{"formula": "AuGeNa", "sg": "No. 44", "case": "Pd_Au, 1 in 8", "xc": "PBEsol", "ΔE_sub [eV]": 0.1}
{"formula": "Ag2Cu", "sg": "No. 156", "case": "Pd_Ag (site 6 of 6), 1 in 24", "xc": "r2SCAN+D3(BJ)-ATM+SOC", "ΔE_sub [eV]": -0.5}
{"formula": "Hf4NiSn", "sg": "No. 124", "case": "Bi_Sn, 1 in 4", "xc": "PBEsol", "ΔE_sub [eV]": 0.7}
{"formula": "AlIn2N5Sc2", "sg": "No. 166", "case": "Hf_Sc, 1 in 8", "xc": "SevenNet-l3i5 (machine-learned potential)", "ΔE_sub [eV]": 0.1}
{"formula": "Cd7Se3Te4", "sg": "R3m", "case": "Br substituting for Te (site 1 of 4), 1 in 12", "xc": "MS1", "remark": "doubtful: it includes the strain energy of another functional's geometry", "ΔE_sub [eV]": 0.4}
{"formula": "Ca2Pd2Sr", "sg": "No. 127", "case": "Ni_Pd, 1 in 12", "xc": "r2SCAN", "ΔE_sub [eV]": 1.6}
{"formula": "Co2Hf3Zr", "sg": "No. 26", "case": "Ni_Co (next to 5 Hf and 2 Zr), 1 in 8", "xc": "PBEsol", "ΔE_sub [eV]": 0.0}
{"formula": "AlAs4Ga3", "sg": "No. 160", "case": "Si_Al (site 2 of 2), 1 in 6", "xc": "PET-OMat-S (machine-learned potential)", "ΔE_sub [eV]": 1.3}
{"formula": "ScY2Zn", "sg": "No. 99", "case": "Ca_Y (next to 1 Sc, 8 Y and 4 Zn), 1 in 16", "xc": "PBEsol", "ΔE_sub [eV]": 0.3}
{"formula": "Hf2S8TaZr", "sg": "No. 8", "case": "Se_S (site 6 of 8), 1 in 16", "xc": "OFR2", "remark": "doubtful: it includes the strain energy of another functional's geometry", "ΔE_sub [eV]": 0.4}
{"formula": "GeHfO8Ti2", "sg": "No. 25", "case": "Bi_Ge, 1 in 4", "xc": "MACE-MPA-0 (machine-learned potential)", "ΔE_sub [eV]": 2.0}
{"formula": "ScHfRuNi", "sg": "F-43m", "case": "Au substituting for Ru, 1 in 8", "xc": "r2SCAN", "ΔE_sub [eV]": 0.6}